| formula | system | method | remark | Si-B distance (bond to the leaving group) [Å] | magnitude of the imaginary frequency [cm-1] |
|---|---|---|---|---|---|
| third transition state in the aqueous cleavage of the Si-B bond of SiF3-BH3⁻ (a cluster model of boron-doped silicon) by HF2⁻ | 3 further explicit waters, etchant at 1 mol/L, associative path; at this point: Si-B breaks | B3LYP-D4/C-PCM | continuum solvation is poor at so high a charge | 2.556 | 89 |